Compound & Space group & Method & Computed band gap [eV] \\
\hline
NaLi3Te2 & P-4m2 & WC & 2.53 \\